Simulation summary

Formula; System; Functional; Remark; Result
CF₂ adsorbed at the bare (010) face of α-MoO₃; not dissociated, surface concentration 0.77E14 cm-2; HSE06-D3//r²SCAN+rVV10; "not checked against measurements; electrons probably enter the slab's conduction band, so it's sensitive to the cell and method"; adsorbate binding energy E_b (more negative = stronger binding) -2.08 eV
atomic F adsorbed on bare bixbyite In2O3(111); 0.56 adsorbates per nm²; HSE06-D3//r²SCAN+rVV10; not checked against measurements; "adsorbate binding energy E_b (more negative = stronger binding) -2.56 eV; E(adsorbate/surface) − E(surface) − ½E(F₂) -1.78 eV"
CO2 adsorbed on Pt(111); -; rev-vdW-DF2; this method missed its lab check; "adsorption energy ΔE_ads (exothermic negative) -0.17 eV; reaction energy to form it from the gases H₂O, CH₄ and H₂ 1.81 eV"
adsorbed PH₃ on hydroxylated bixbyite-type Y₂O₃(111), 3.1 bridging OH/nm²; not dissociated, surface concentration 0.52E14 cm-2; HSE06-D3//r²SCAN+rVV10; not checked against measurements; adsorbate binding energy E_b (more negative = stronger binding) -0.57 eV
H₂ adsorbate on the (101) surface of α-cristobalite SiO₂ with a single silanol coverage of 4.9 per nm²; not dissociated, surface concentration 0.61E14 cm-2; RPBE-D3//r²SCAN+rVV10; the same calculation in r2SCAN+rVV10 missed its lab check; adsorbate binding energy E_b (more negative = stronger binding) -0.08 eV
BCl₃ on the fully Si–Cl terminated Si(111) surface; not dissociated, surface concentration 0.87E14 cm-2; RPBE-D3//r²SCAN+rVV10; not checked against measurements; adsorbate binding energy E_b (more negative = stronger binding) -0.24 eV
SiH2(NMe2)2 adsorbed on bare Cu(111); not dissociated, surface concentration 1.14E14 cm-2; vdW-DF2; the same calculation in r2SCAN+rVV10 missed its lab check; adsorbate binding energy E_b (more negative = stronger binding) -0.53 eV
C2H2 adsorbed on Hf/N-terminated HfN(100); -; optB88-vdW//rev-vdW-DF2; "the same calculation in rev-vdW-DF2 missed its lab check; the program warned about an electronic state"; "adsorption energy ΔE_ads (exothermic negative) -1.96 eV; ΔE_form (ref. CH₄(g) and H₂(g)) 2.47 eV"
adsorbed HCOOH on Ru(0001) with preadsorbed CO at 9.8 per nm²; simulation cell of 1.02 nm² in the surface plane; rev-vdW-DF2; this method missed its lab check on clean surfaces; "adsorption energy ΔE_ads (exothermic negative) -1.20 eV; weakening of adsorption relative to the clean surface (positive if weaker) -0.36 eV"
ZrCl4 adsorbed on 4H-SiC(0001), with one H on each top Si atom; coverage 1.02 per nm², intact; r²SCAN+rVV10; not checked against measurements; adsorbate binding energy E_b (more negative = stronger binding) -0.32 eV
HF adsorbed on Si/Ti-terminated C54-TiSi2(131) (axes a < b < c); -; rev-vdW-DF2; this method missed its lab check; adsorption energy ΔE_ads (exothermic negative) -0.81 eV
C2H4 adsorbed on Ir(111) precovered with 3.9 I per nm²; 1.03 nm² cell; RPBE//rev-vdW-DF2; the same calculation in rev-vdW-DF2 missed its lab check on clean surfaces; "adsorption energy ΔE_ads (exothermic negative) -0.19 eV; weakening of adsorption relative to the clean surface (positive if weaker) 0.42 eV"
CH3COOH on the clean Pd(111) surface; not dissociated, surface concentration 0.95E14 cm-2; vdW-DF2; the same calculation in r2SCAN+rVV10 missed its lab check; adsorbate binding energy E_b (more negative = stronger binding) -0.51 eV
HCN adsorbed on Ni/Si-terminated NiSi(111); -; optB88-vdW//rev-vdW-DF2; the same calculation in rev-vdW-DF2 missed its lab check; "adsorption energy ΔE_ads (exothermic negative) -2.06 eV; reaction energy to form it from the gases CH₄, NH₃ and H₂ 1.03 eV"
HCl on an otherwise clean Co(0001) surface; not dissociated, surface concentration 1.19E14 cm-2; r²SCAN+rVV10; "this method missed its lab check; at best metastable, as a reacted form is lower in r2SCAN+rVV10"; adsorbate binding energy E_b (more negative = stronger binding) -0.29 eV
thiophene adsorbed on Si0.5Ge0.5(100)-(2×1), with one H on each dimer atom; not dissociated, surface concentration 0.82E14 cm-2; ωB97M-V//r²SCAN+rVV10; "not checked against measurements; one random arrangement of the alloy"; adsorbate binding energy E_b (more negative = stronger binding) -0.40 eV